Formula; Space group; System; Method; Remark; Result
ScAlN2; R-3m; -2.4% uniaxial strain along [11-20], other dimensions held; r2SCAN; -; computed band gap 1.09 eV
Ge7Si9; R3m; -; LDA; -; computed smallest direct gap 0.765 eV
Pd2WV; Cmmm; -; HSE06; -; "density of states within about 0.2 eV of the Fermi level 0.447 states/eV per atom; mean Fermi velocity 4.819 10⁵ m/s; shear modulus (Hill average) 117.9 GPa; Young's modulus (Hill average) 305.7 GPa; Poisson's ratio (Hill average) 0.296; longitudinal speed of sound in a polycrystal 5.615 km/s"
BaB2SiSe6; P1; -; HSE06; -; volume 22.8 Å³/atom
GaBP2; Cm; -; GAM; -; computed band gap 0.82 eV
NiCo2Fe6Si3; Imm2; -; HSE06; doubtful: the reference from which the result counts may be unsound; energy of mixing from Fe2CoSi and Fe2NiSi in the F-43m structure 5.818 meV/atom
Y2MgSiO6; I4/m; on the lattice of MgLa2SiO6; r2SCAN; without LO-TO splitting; top optical phonon 732 cm-1
CuAuY; I4mm; -; HSE06; without LO-TO splitting; top optical phonon 189 cm-1
GaAl3SbAs3; R3m; -3.6% uniaxial strain along [1-100]; LDA; -; lowest optical phonon at the zone centre (negative if imaginary) 42.79 cm⁻¹
Ba2TiSnS6; Fm-3m; -; PBEsol; -; lowest optical phonon at the zone centre (negative if imaginary) -130.4 cm⁻¹
NiAs-type scandium monotelluride; P63/mmc; -2% uniaxial strain along [1-100]; HSE06; -; "density of states within about 0.2 eV of the Fermi level 0.524 states/eV per atom; mean Fermi velocity 4.753 10⁵ m/s; uniaxial stress, positive in tension -1.436 GPa"
SnVS2Se2; Pm; at 6 GPa; rVV10; -; "density of states within about 0.2 eV of the Fermi level 0.515 states/eV per atom; spin polarisation near the Fermi level 39.86 %; largest spin moment on one atom 0.715 μB"
Zn3BeSeTe3; Pmm2; -; PET-OMat-S (machine-learned potential); without LO-TO splitting; top optical phonon 444 cm-1
CuAlBr4 (copper(I) tetrabromoaluminate); I-4; -; LDA+U; without LO-TO splitting; top optical phonon 385 cm-1
CsNaPbF6; P312; -; r2SCAN+rVV10; -; volume 20.8 Å³/atom
ordered BeS0.5Se0.5; P-4m2; at 2 GPa; PBEsol+D3(BJ); -; computed band gap 3.44 eV
AuCuF4; C2/m; -; vdW-DF2; -; net moment 0.02 μB/atom
BiBaK; F-43m; -; PBEsol; -; "Poisson's ratio (Hill average) 0.296; longitudinal speed of sound in a polycrystal 2.606 km/s; transverse speed of sound in a polycrystal 1.403 km/s; elastic Debye temperature 129.2 K"
PtCa2O4; Pbam; -; vdW-DF-cx; -; bulk modulus 127 GPa
ErHBr2; P63/mmc; -; rVV10; -; "lattice constant a 3.845 Å; lattice constant c 13.79 Å; density 6.172 g/cm³; mean distance to the nearest neighbour 2.577 Å"
Bi3In4SbS12; Pm; -; PBEsol; -; energy of formation -0.50 eV/atom
In2Pt; Fm-3m; +1.5% shear strain between [110] and [001]; r2SCAN; -; "mean distance to the nearest neighbour 2.766 Å; shortest distance from Pt to its first shell of neighbours 2.766 Å; longest distance from Pt to its first shell of neighbours 2.783 Å"
ZrTi2NbGe2; P4mm; -; optPBE-vdW; -; density of states within about 0.2 eV of the Fermi level 0.815 states/eV per atom
LuBa2PO6; Fm-3m; -; HSE06; -; computed smallest direct gap 6.293 eV